Calculated properties

- gallium oxychloride, two-dimensional structure: PET-MAD-S 1.6+D3(BJ) (machine-learned potential) average in-plane Young's modulus of the sheet 116.7 N/m
- CuMgSe2 [R3m]: PET-OMat-S (machine-learned potential) (remark: without LO-TO splitting) top zone-centre optical mode 288 cm⁻¹